Computed values

DFT (r2SCAN) gives La2Ga3Si2 (C2/m) a nearest neighbours (Si–Si) of 2.35 Å, a nearest neighbours (Ga–Si) of 2.69 Å and a nearest neighbours (La–Ga) of 3.11 Å.
hybrid DFT (HSE06) gives monoclinic IrAg2Br4F2 (C2/m, no. 12) a calculated band gap of 0.7 eV.